First-principles data

With r2SCAN+rVV10, we obtain for KAuSe2 [P4/mbm] (at 300 K) an a-axis lattice thermal conductivity of a single 100 nm grain of 0.64 W/m·K, an intragranular κ_lat along the b axis (grain size 100 nm) of 0.64 W/m·K and a κL along c in a single 100 nm grain of 6.0 W/m·K.

With PBEsol on HSE06 bands + SOC, we obtain for holes in wurtzite CdTe [P63mc] a carrier drift mobility (300 K) of 95 cm²/Vs, a weighted mobility μw at room temperature of 41 cm²/Vs, a diffusion coefficient D at room temperature of 2.5 cm²/s, a momentum relaxation time at room temperature of 35 fs, an acoustic-phonon resistivity share ρac/ρ to the nearest 5% of 5 and a conductivity effective mass at room temperature of 0.66 m_e.

With r2SCAN, we obtain for cubic ZnBe₃Se₄ [P-43m] (600 K) a cubic anharmonicity of the forces at classical thermal amplitudes as a percentage of the harmonic term of 23, a four-phonon percentage of the total scattering rate of heat-carrying phonons of 14 and a 100 × κC/(κP + κC) of 1.

With r2SCAN+U, we obtain for rhombohedral MoSiP₃O₁₁ [R-3c] a F_vib(50 K) of 102 meV per atom, a F_vib(100 K) of 100 meV per atom, a F_vib(200 K) of 94 meV per atom, a F_vib(298 K) of 81 meV per atom, a F_vib(600 K) of 14 meV per atom and a F_vib(1000 K) of -125 meV per atom.

Calculations on orthorhombic sodium iron trifluoride [Cmcm] with r2SCAN+U (remark: without LO-TO splitting) yield a highest Γ-point phonon frequency of 468 cm-1.

Calculations on monoclinic tantalum trisulfide [P2₁/m] (600 K) with r2SCAN+rVV10 yield an a-axis lattice thermal conductivity of a single 100 nm grain of 0.89 W/m·K, an intragranular κ_lat along the b axis (grain size 100 nm) of 3.8 W/m·K and a κL along c in a single 100 nm grain of 0.93 W/m·K.

Calculations on monoclinic tribarium tungstate [C2/m] with r2SCAN yield an energy above the hull (EAH) of 30 meV per atom, a cohesion energy of 6.02 eV atom⁻¹, a D_calc of 6.78 g/cm3 and a formation enthalpy with spin-orbit coupling of -2.904 eV atom⁻¹.

Calculations on trigonal Mg₅Te₄Se [P3m1] with r2SCAN and r2SCAN+rVV10 yield a static εr of 7.3.